DFT results

transition-state theory on r2SCAN+rVV10 predicts that the reaction HfCp(NMe2)3 → Hf(C5H5)(NMe2)2* + NMe2* (HfCp(NMe2)3 = (cyclopentadienyl)tris(dimethylamido)hafnium) at a full inhibitor layer of 1-octanethiol (bound by OctSH → C8H17S* + ½ H2; 5.7 per nm²) on Ru (0001), bare (supercell area 1.57 nm², p_gas = 10 Pa) (remark: not checked against measurements; a structure isn't fully relaxed; a surface atom is drawn up, over an unknown barrier; from a constrained structure, not a true saddle; the final products' energy is unknown; the inhibitors move aside, over an unknown barrier; with estimated vibrations) has a log10 of the net rate per site in s⁻¹ at 150 °C, for this reaction in the absence of competing ones of -99.8, a log10 of the net rate per site in s⁻¹ at 250 °C, for this reaction in the absence of competing ones of -82.0 and a log10 of the net rate per site in s⁻¹ at 350 °C, for this reaction in the absence of competing ones of -70.0.
transition-state theory on r2SCAN+rVV10 gives the reaction HfCp2Me2 → C12H15Hf* + H* (by C-H scission; HfCp2Me2 = bis(cyclopentadienyl)dimethylhafnium) on Mo (110), bare (supercell area 1.12 nm², p_gas = 10 Pa) (remark: this method missed its lab check on sticking probabilities; a lower path may exist; other bonds change too; the adsorbed molecule has a nearly broken bond; the saddle may be that of another motion; with estimated vibrations) a log10 of the net rate per site in s⁻¹ at 150 °C, for this reaction in the absence of competing ones of -0.9, a log10 of the net rate per site in s⁻¹ at 250 °C, for this reaction in the absence of competing ones of 1.6, a log10 of the net rate per site in s⁻¹ at 350 °C, for this reaction in the absence of competing ones of 3.2 and a log10 of the net rate per site in s⁻¹ at 450 °C, for this reaction in the absence of competing ones of 3.9.
transition-state theory on rev-vdW-DF2//r2SCAN+rVV10 gives the reaction Ru(cymene)(chd) → Ru(cymene)* + chd (Ru(cymene)(chd) = (1,3-cyclohexadiene)(p-cymene)ruthenium) on OH-covered wurtzite CoO(0001) (5.7 bridging OH/nm²) as a model for the native oxide on Co (supercell area 1.40 nm², p_gas = 10 Pa) (remark: this method missed its lab check on sticking probabilities; a higher saddle may lie on the way; a lower path may exist; its electronic state is in doubt; the saddle covers only part of the step; this method nearly closes the oxide's gap; with estimated vibrations) a log10 of the net rate per site in s⁻¹ at 150 °C, for this reaction in the absence of competing ones of -11.6, a log10 of the net rate per site in s⁻¹ at 250 °C, for this reaction in the absence of competing ones of -9.6, a log10 of the net rate per site in s⁻¹ at 350 °C, for this reaction in the absence of competing ones of -8.2 and a log10 of the net rate per site in s⁻¹ at 450 °C, for this reaction in the absence of competing ones of -7.2.
transition-state theory on HSE06-D3(BJ)//r2SCAN+rVV10 gives the reaction [C4H9S]* + MoO2Cl2 → Cl* + [C4H9S]MoO2Cl at a full inhibitor layer of butanethiol (bound by BuSH + OH* → C4H9S* + H2O; 3.8 per nm²) on OH-covered m-HfO2(-111) (terminal hydroxyls: 2.3 nm⁻², bridging hydroxyls: 2.3 nm⁻²) (supercell area 1.31 nm², p_gas = 10 Pa) (remark: not checked against measurements; a higher saddle may lie on the way; in the adsorbed product the ligand only bridges to the surface; no saddle was found; the products lie above the transition state; with estimated vibrations) a log10 of the net rate per site in s⁻¹ at 250 °C, for this reaction in the absence of competing ones of 1.3, a log10 of the net rate per site in s⁻¹ at 400 °C, for this reaction in the absence of competing ones of 2.3 and a log10 of the net rate per site in s⁻¹ at 550 °C, for this reaction in the absence of competing ones of 2.9.
transition-state theory on optB88-vdW//r2SCAN+rVV10 gives the reaction Ru(tmm)(CO)3 → Ru(CO)3* + tmm* (Ru(tmm)(CO)3 = tricarbonyl(trimethylenemethane)ruthenium) at a full inhibitor layer of 1,3-diisopropylimidazol-2-ylidene (bound by IiPr → IiPr*; 1.3 per nm²) on bare Cu(111) (1.48 nm² cell, gas at 10 Pa) (remark: not checked against measurements; from a constrained structure, not a true saddle; the top may be a constrained point on the way into the layer; with estimated vibrations) a log10 of the net rate per site in s⁻¹ at 150 °C, for this reaction in the absence of competing ones of -12.9, a log10 of the net rate per site in s⁻¹ at 250 °C, for this reaction in the absence of competing ones of -11.7 and a log10 of the net rate per site in s⁻¹ at 350 °C, for this reaction in the absence of competing ones of -11.8.
transition-state theory on r2SCAN+rVV10 gives the reaction C4H9S* + H2 → BuSH + H* at a full inhibitor layer of butanethiol (bound by BuSH → C4H9S* + ½ H2; 5.4 per nm²) on Pt (111), bare (supercell area 1.67 nm², p_gas = 10 Pa) (remark: this method missed its lab check on layers' densities and losses; a lower path may exist; the loss may only thin the layer; the reference surface relaxed to a lower form) a log10 of the net rate per site in s⁻¹ at 150 °C, for this reaction in the absence of competing ones of -5.2, a log10 of the net rate per site in s⁻¹ at 250 °C, for this reaction in the absence of competing ones of -3.6, a log10 of the net rate per site in s⁻¹ at 350 °C, for this reaction in the absence of competing ones of -2.4 and a log10 of the net rate per site in s⁻¹ at 450 °C, for this reaction in the absence of competing ones of -1.6.
transition-state theory on optB88-vdW//r2SCAN+rVV10 predicts that the reaction MoO2Cl2 → MoOCl2* + O* at a full inhibitor layer of butanethiol (bound by BuSH → C4H9S* + ½ H2; 7.0 per nm²), less one molecule per cell, on bare Rh(111) (0.99 nm² cell, gas at 10 Pa) (remark: not checked against measurements; an unconfirmed saddle; its electronic state is in doubt; r2SCAN+rVV10's magnetism here may be an artefact; the product can fall back, so it assumes a further step that takes 1 s; the reference layer relaxed to a lower form; with estimated vibrations) has a log10 of the net rate per site in s⁻¹ at 250 °C, for this reaction in the absence of competing ones of -23.3, a log10 of the net rate per site in s⁻¹ at 400 °C, for this reaction in the absence of competing ones of -21.0 and a log10 of the net rate per site in s⁻¹ at 550 °C, for this reaction in the absence of competing ones of -19.6.
transition-state theory on rev-vdW-DF2//r2SCAN+rVV10 predicts that the reaction C6H6N* + H2 → aniline + H* at a full inhibitor layer of aniline (bound by aniline → C6H6N* + H*; 4.5 per nm²) on bare C54-TiSi2(001) (1.57 nm² cell, gas at 10 Pa) (remark: r2SCAN+rVV10 missed its lab check on layers' densities and losses; other bonds change too; the loss may only thin the layer; the slab has a lower form) has a log10 of the net rate per site in s⁻¹ at 150 °C, for this reaction in the absence of competing ones of -9.9, a log10 of the net rate per site in s⁻¹ at 250 °C, for this reaction in the absence of competing ones of -6.8, a log10 of the net rate per site in s⁻¹ at 350 °C, for this reaction in the absence of competing ones of -5.0 and a log10 of the net rate per site in s⁻¹ at 450 °C, for this reaction in the absence of competing ones of -3.9.
transition-state theory on r2SCAN+rVV10 gives the reaction Ru(EtCp)2 → Ru(EtCp)* + EtCp* (Ru(EtCp)2 = bis(ethylcyclopentadienyl)ruthenium) on clean (100)-oriented TiC surface (supercell area 1.21 nm², p_gas = 10 Pa) (remark: this method missed its lab check on sticking probabilities; a structure isn't fully relaxed; crowded by its periodic images; with estimated vibrations) a log10 of the net rate per site in s⁻¹ at 150 °C, for this reaction in the absence of competing ones of -16.0, a log10 of the net rate per site in s⁻¹ at 250 °C, for this reaction in the absence of competing ones of -13.2, a log10 of the net rate per site in s⁻¹ at 350 °C, for this reaction in the absence of competing ones of -11.2 and a log10 of the net rate per site in s⁻¹ at 450 °C, for this reaction in the absence of competing ones of -10.2.
transition-state theory on r2SCAN+rVV10 predicts that the reaction [C4H10O3P]* + HfCl4 → Cl* + [C4H10O3P]HfCl3* at a full inhibitor layer of butylphosphonic acid (bound by BuPO3H2 → PC4H10O3* + ½ H2; 5.4 per nm²), less one molecule per cell, on Co (0001), bare (supercell area 1.47 nm², p_gas = 10 Pa) (remark: not checked against measurements; from a constrained structure, not a true saddle; the product can fall back, so it assumes a further step that takes 1 s; the top may be a constrained point on the way into the layer; with estimated vibrations) has a log10 of the net rate per site in s⁻¹ at 150 °C, for this reaction in the absence of competing ones of -2.6, a log10 of the net rate per site in s⁻¹ at 250 °C, for this reaction in the absence of competing ones of -2.2 and a log10 of the net rate per site in s⁻¹ at 350 °C, for this reaction in the absence of competing ones of -2.5.
transition-state theory on rev-vdW-DF2//r2SCAN+rVV10 predicts that the reaction C8H11O3Si* + H2 → C8H12O3Si + H* at a full inhibitor layer of trimethoxy(phenyl)silane (bound by SiPh(OMe)3 + H* → SiC8H11O2* + CH4O; 1.8 per nm²) on a-Al2O3 (7.2 OH/nm²) (supercell area 1.11 nm², p_gas = 10 Pa) (remark: r2SCAN+rVV10 missed its lab check on layers' densities and losses; crowded by its periodic images; one patch of a glass that a learned potential made; other bonds change too; the slab has a lower form; with estimated vibrations) has a log10 of the net rate per site in s⁻¹ at 150 °C, for this reaction in the absence of competing ones of -24.6, a log10 of the net rate per site in s⁻¹ at 250 °C, for this reaction in the absence of competing ones of -18.1, a log10 of the net rate per site in s⁻¹ at 350 °C, for this reaction in the absence of competing ones of -13.8 and a log10 of the net rate per site in s⁻¹ at 450 °C, for this reaction in the absence of competing ones of -10.8.
transition-state theory on optB88-vdW//r2SCAN+rVV10 gives the reaction O-[C3H9Si]* + ZrCp(NMe2)3 → O-Zr(C5H5)(NMe2)2* + [C3H9Si]NMe2 (ZrCp(NMe2)3 = (cyclopentadienyl)tris(dimethylamido)zirconium) at a full inhibitor layer of (dimethylamino)trimethylsilane (bound by SiMe3(NMe2) + H* → SiC3H9* + C2H7N; 2.8 per nm²), less one molecule per cell, on a-SiO2 (4.1 OH/nm²) (supercell area 1.45 nm², p_gas = 10 Pa) (remark: not checked against measurements; a higher saddle may lie on the way; a spectator ligand has slipped on or left its metal; from a constrained structure, not a true saddle; one patch of a glass that a learned potential made; the slab has a lower form; with estimated vibrations) a log10 of the net rate per site in s⁻¹ at 150 °C, for this reaction in the absence of competing ones of -26.0, a log10 of the net rate per site in s⁻¹ at 250 °C, for this reaction in the absence of competing ones of -21.7 and a log10 of the net rate per site in s⁻¹ at 350 °C, for this reaction in the absence of competing ones of -18.8.
transition-state theory on rev-vdW-DF2//r2SCAN+rVV10 gives the reaction MoCl5 → MoCl4* + Cl* at a full inhibitor layer of butanethiol (bound by BuSH → C4H9S* + ½ H2; 6.5 per nm²), less one molecule per cell, on clean (110)-oriented NiAl surface (supercell area 0.92 nm², p_gas = 10 Pa) (remark: not checked against measurements; each molecule is taken to wait as the bound ion; from a constrained structure, not a true saddle; the adsorbed precursor is ionized, so this holds only at about one per cell; the inhibitors move aside, over an unknown barrier; the product can fall back, so it assumes a further step that takes 1 s; the reference layer relaxed to a lower form; the top may be a constrained point on the way into the layer; with estimated vibrations) a log10 of the net rate per site in s⁻¹ at 250 °C, for this reaction in the absence of competing ones of -11.1, a log10 of the net rate per site in s⁻¹ at 400 °C, for this reaction in the absence of competing ones of -11.3 and a log10 of the net rate per site in s⁻¹ at 550 °C, for this reaction in the absence of competing ones of -11.7.
transition-state theory on rev-vdW-DF2//r2SCAN+rVV10 predicts that the reaction C2H5O* + H2O → EtOH + OH* at a full inhibitor layer of ethanol (bound by EtOH + OH* → C2H5O* + H2O; 5.6 per nm²) on Cu2O(100) with 5.6 bridging OH per nm² (a model of copper's native oxide) (1.43 nm² cell, gas at 10 Pa) (remark: r2SCAN+rVV10 missed its lab check on layers' densities and losses) has a log10 of the net rate per site in s⁻¹ at 150 °C, for this reaction in the absence of competing ones of -8.1, a log10 of the net rate per site in s⁻¹ at 250 °C, for this reaction in the absence of competing ones of -6.4, a log10 of the net rate per site in s⁻¹ at 350 °C, for this reaction in the absence of competing ones of -5.2 and a log10 of the net rate per site in s⁻¹ at 450 °C, for this reaction in the absence of competing ones of -4.3.
transition-state theory on r2SCAN+rVV10 gives the reaction [C4H9S]* + Hf(NMe2)4 → NMe2* + [C4H9S]Hf(NMe2)3 (Hf(NMe2)4 = tetrakis(dimethylamido)hafnium) at a full inhibitor layer of butanethiol (bound by BuSH + OH* → C4H9S* + H2O; 5.5 per nm²) on (0001) facet of wurtzite-type ZnO bearing 5.6 bridging hydroxyl (OH) groups per square nanometer (supercell area 1.44 nm², p_gas = 10 Pa) (remark: not checked against measurements; from a constrained structure, not a true saddle; the final products' energy is unknown; the polar slab has an unscreened field; with estimated vibrations) a log10 of the net rate per site in s⁻¹ at 150 °C, for this reaction in the absence of competing ones of -79.5, a log10 of the net rate per site in s⁻¹ at 250 °C, for this reaction in the absence of competing ones of -65.7 and a log10 of the net rate per site in s⁻¹ at 350 °C, for this reaction in the absence of competing ones of -56.4.
transition-state theory on HSE06-D3(BJ)//r2SCAN+rVV10 gives the reaction Mo(CO)6 → Mo(CO)5* + CO on hydroxylated rutile SnO2(110), with 4.7 terminal OH and 4.7 bridging OH per nm² (1.29 nm² cell, gas at 10 Pa) (remark: r2SCAN+rVV10 missed its lab check on sticking probabilities; sensitive to the slab's thickness) a log10 of the net rate per site in s⁻¹ at 150 °C, for this reaction in the absence of competing ones of -9.8, a log10 of the net rate per site in s⁻¹ at 250 °C, for this reaction in the absence of competing ones of -7.9, a log10 of the net rate per site in s⁻¹ at 350 °C, for this reaction in the absence of competing ones of -6.6 and a log10 of the net rate per site in s⁻¹ at 450 °C, for this reaction in the absence of competing ones of -5.6.
transition-state theory on r2SCAN+rVV10 gives the reaction Mo(cht)(CO)3 → Mo(cht)(CO)2* + CO* (Mo(cht)(CO)3 = tricarbonyl(cycloheptatriene)molybdenum) at a full inhibitor layer of aniline (bound by aniline → C6H6N* + ½ H2; 4.5 per nm²) on clean (100)-oriented TiN surface (supercell area 1.78 nm², p_gas = 10 Pa) (remark: not checked against measurements; from a constrained structure, not a true saddle; the final products' energy is unknown; the inhibitors move aside, over an unknown barrier; with estimated vibrations) a log10 of the net rate per site in s⁻¹ at 150 °C, for this reaction in the absence of competing ones of -54.2, a log10 of the net rate per site in s⁻¹ at 250 °C, for this reaction in the absence of competing ones of -44.5 and a log10 of the net rate per site in s⁻¹ at 350 °C, for this reaction in the absence of competing ones of -37.8.
transition-state theory on rev-vdW-DF2//r2SCAN+rVV10 gives the reaction Hf(MeCp)2Me2 → Hf(MeCp)2Me* + Me* (Hf(MeCp)2Me2 = dimethylbis(methylcyclopentadienyl)hafnium) on disordered RuO2 layer on Ru(0001), with 3.8 OH per nm² (a model of ruthenium's native oxide) (supercell area 1.57 nm², p_gas = 10 Pa) (remark: this method missed its lab check on sticking probabilities; its electronic state is in doubt; no saddle was found; one patch of a glass that a learned potential made; the product can fall back, so it assumes a further step that takes 1 s) a log10 of the net rate per site in s⁻¹ at 150 °C, for this reaction in the absence of competing ones of 4.1, a log10 of the net rate per site in s⁻¹ at 250 °C, for this reaction in the absence of competing ones of 4.1, a log10 of the net rate per site in s⁻¹ at 350 °C, for this reaction in the absence of competing ones of 2.1 and a log10 of the net rate per site in s⁻¹ at 450 °C, for this reaction in the absence of competing ones of -0.3.
transition-state theory on rev-vdW-DF2//r2SCAN+rVV10 predicts that the reaction Ru(EtCp)2 → Ru(EtCp)* + EtCp* (Ru(EtCp)2 = bis(ethylcyclopentadienyl)ruthenium) at a full inhibitor layer of aniline (bound by aniline → C6H6N* + ½ H2; 2.7 per nm²) on W (110), bare (supercell area 1.48 nm², p_gas = 10 Pa) (remark: not checked against measurements; a structure isn't fully relaxed; from a constrained structure, not a true saddle; the final products' energy is unknown; with estimated vibrations) has a log10 of the net rate per site in s⁻¹ at 150 °C, for this reaction in the absence of competing ones of -48.7, a log10 of the net rate per site in s⁻¹ at 250 °C, for this reaction in the absence of competing ones of -39.8 and a log10 of the net rate per site in s⁻¹ at 350 °C, for this reaction in the absence of competing ones of -33.6.
transition-state theory on optB88-vdW//r2SCAN+rVV10 predicts that the reaction Ru(tmm)(CO)3 → RuC7H6O3* (in which the surface's O-H bond parts; Ru(tmm)(CO)3 = tricarbonyl(trimethylenemethane)ruthenium) on (0001) facet of hexagonal La2O3 bearing 10.0 hydroxyl (OH) groups per square nanometer (supercell area 1.20 nm², p_gas = 10 Pa) (remark: r2SCAN+rVV10 missed its lab check on sticking probabilities; includes a rearrangement of the surface; the product can fall back, so it assumes a further step that takes 1 s; the slab has a lower form; the surface has many forms, and lower ones may exist) has a log10 of the net rate per site in s⁻¹ at 150 °C, for this reaction in the absence of competing ones of -1.7, a log10 of the net rate per site in s⁻¹ at 250 °C, for this reaction in the absence of competing ones of -4.3, a log10 of the net rate per site in s⁻¹ at 350 °C, for this reaction in the absence of competing ones of -6.0 and a log10 of the net rate per site in s⁻¹ at 450 °C, for this reaction in the absence of competing ones of -7.3.
transition-state theory on ωB97M-V//r2SCAN+rVV10 gives the reaction N-H* + Rh(acac)3 → N-Rh(acac)2* + Hacac (Rh(acac)3 = tris(acetylacetonato)rhodium) on amorphous Si3N4 with 4.3 NH2 and 4.3 NH per nm² (2.33 nm² cell, gas at 10 Pa) (remark: r2SCAN+rVV10 missed its lab check on sticking probabilities; a lower path may exist; its edge-sharing tetrahedra may be unusually reactive; one patch of a glass that a learned potential made; the slab has a lower form) a log10 of the net rate per site in s⁻¹ at 150 °C, for this reaction in the absence of competing ones of -10.4, a log10 of the net rate per site in s⁻¹ at 250 °C, for this reaction in the absence of competing ones of -8.4, a log10 of the net rate per site in s⁻¹ at 350 °C, for this reaction in the absence of competing ones of -7.4 and a log10 of the net rate per site in s⁻¹ at 450 °C, for this reaction in the absence of competing ones of -6.8.
transition-state theory on r2SCAN+rVV10 gives the reaction RuH(PhEt)* + H2 → RuH(H2)* + PhEt on Si(100)-(2×1), with one H on each dimer atom, carrying the product of Ru(PhEt)(Et-chd) → Ru(PhEt)* + Et-chd (supercell area 1.18 nm², p_gas = 10 Pa) (remark: not checked against measurements; a lower path may exist; the adsorbed product is no minimum; the precursor's own reaction is doubtful; the products lie above the transition state) a log10 of the net rate per site in s⁻¹ at 150 °C, for this reaction in the absence of competing ones of -12.5, a log10 of the net rate per site in s⁻¹ at 250 °C, for this reaction in the absence of competing ones of -8.6, a log10 of the net rate per site in s⁻¹ at 350 °C, for this reaction in the absence of competing ones of -6.1 and a log10 of the net rate per site in s⁻¹ at 450 °C, for this reaction in the absence of competing ones of -4.4.
transition-state theory on rev-vdW-DF2//r2SCAN+rVV10 gives the reaction Ru(EtCp)2 → Ru(EtCp)* + EtCp* (Ru(EtCp)2 = bis(ethylcyclopentadienyl)ruthenium) at a full inhibitor layer of butanethiol (bound by BuSH → C4H9S* + H*; 4.4 per nm²) on bare NiSi(010), in the setting Pnma, whose b is the shortest axis (1.13 nm² cell, gas at 10 Pa) (remark: not checked against measurements; a structure isn't fully relaxed; a surface atom is drawn up, over an unknown barrier; from a constrained structure, not a true saddle; other bonds change too; the final products' energy is unknown; the inhibitors move aside, over an unknown barrier; the slab has a lower form; with estimated vibrations) a log10 of the net rate per site in s⁻¹ at 150 °C, for this reaction in the absence of competing ones of -69.6, a log10 of the net rate per site in s⁻¹ at 250 °C, for this reaction in the absence of competing ones of -56.6 and a log10 of the net rate per site in s⁻¹ at 350 °C, for this reaction in the absence of competing ones of -47.7.
transition-state theory on rev-vdW-DF2//r2SCAN+rVV10 gives the reaction Si-H* + B2H6 → Si-B2H5* + H2 on Si0.5Ge0.5(100)-(2×1) with the dangling bond of each dimer atom saturated by one H (supercell area 1.22 nm², p_gas = 10 Pa) (remark: this method missed its lab check on sticking probabilities; an approximate top, which may be no true saddle; one random arrangement of the alloy; with estimated vibrations) a log10 of the net rate per site in s⁻¹ at 150 °C, for this reaction in the absence of competing ones of -15.0, a log10 of the net rate per site in s⁻¹ at 250 °C, for this reaction in the absence of competing ones of -11.8, a log10 of the net rate per site in s⁻¹ at 350 °C, for this reaction in the absence of competing ones of -9.5 and a log10 of the net rate per site in s⁻¹ at 450 °C, for this reaction in the absence of competing ones of -7.8.
transition-state theory on optB88-vdW//r2SCAN+rVV10 predicts that the reaction O-[C5H13O2Si]* + MoCl5 → O-MoCl4* + [C5H13O2Si]Cl* at a full inhibitor layer of trimethoxy(propyl)silane (bound by Si(nPr)(OMe)3 + H* → SiC5H13O2* + CH4O; 2.3 per nm²), less one molecule per cell, on hydroxylated m-ZrO2(-111) surface (4.5 bridging OH/nm²) (supercell area 1.33 nm², p_gas = 10 Pa) (remark: not checked against measurements; an unconfirmed saddle; other bonds change too; the product can fall back, so it assumes a further step that takes 1 s; with estimated vibrations) has a log10 of the net rate per site in s⁻¹ at 250 °C, for this reaction in the absence of competing ones of 4.1, a log10 of the net rate per site in s⁻¹ at 400 °C, for this reaction in the absence of competing ones of 3.6 and a log10 of the net rate per site in s⁻¹ at 550 °C, for this reaction in the absence of competing ones of 0.6.